Calculated properties

compound & system & theory & remark & result \\
\hline
Al at the Σ5 (310)[001] symmetric tilt grain boundary in bcc W & solute concentration per unit boundary area: 1.26 nm⁻² & GGA-PBEsol & the same calculation in r2SCAN missed its lab check & lowest segregation energy E$_{seg}$,min with respect to the most stable solute site in bulk W (negative if bound) -0.36 eV \\
the reaction Zn(C2H5)(acac)* → Zn(acac)* + C2H5* on Co(0001) & acac: acetylacetonate & rev-vdW-DF2 & this method missed its lab check; a bond is so stretched that an adsorbate may be little more than its pieces & reaction barrier measured from the adsorbed reactant 0.32 eV \\